Crystal	Space group	Case	Method	Result
Li2IrCd	F-43m	-	PBEsol	computed electronic band gap 0.0 eV
hcp Fe	P63/mmc	+0.5% biaxial strain in the (0001) plane	PBEsol	mean density of states in a window of roughly ±0.2 eV centred on E_F 1.210 states/eV per atom; average v_F 3.725 10⁵ m/s; strain energy per atom 1.029 meV per atom; mean in-plane stress σ_∥ (positive = tensile) 3.394 GPa